Simulation summary

According to r2SCAN with semicore states, an O atom (bonded to 1 Ga and 2 Zn at 1.80 to 1.89 Å) in InGaZnO₄ in a low-density amorphous state at 4.75 g/cm³ (defect-free, quenched sample 8) (remark: such values missed their lab check; a learned potential made the glass) has a ¹⁷O C_Q of 3.65 MHz.
At the HSE06 on r2SCAN geometries level, an H on metal at an O vacancy holding one H (charge +1) in amorphous In-Ga-Zn oxide (In:Ga:Zn = 1:2:1) (remark: such values missed their lab check, which had only other elements; a learned potential made the glass; some sites include a lasting rearrangement of the glass) shows a magnitude of the ²H NQCC C_Q, 12-site average of 0.069 MHz, a ²H C_Q magnitude (min. of 12 sites) of 0.046 MHz, a largest absolute ²H quadrupole coupling constant C_Q among 12 sites of 0.092 MHz and a 1σ scatter of absolute ²H C_Q values over 12 sites of 0.015 MHz.
According to r2SCAN+rVV10//rev-vdW-DF2, the reaction W(N(CH3)2)* → W(CH3NCH2)* + H* on W(110) (remark: this method puts whole depositions too far uphill) has an energy of reaction with all species adsorbed separately of -0.97 eV.
According to ωB97X-D3(BJ), the gas-phase silylation reaction TaCl₅ + Si₂Cl₆ → Ta(SiCl₃)Cl₄ + SiCl₄ has an entropy of activation at 298 K with respect to the free reactants (singlet channel, 1 bar standard state) of -197.0 J/(mol K) and a zero-point energy correction to the activation enthalpy from separated reactants (singlet pathway) of 2.4 kJ mol⁻¹.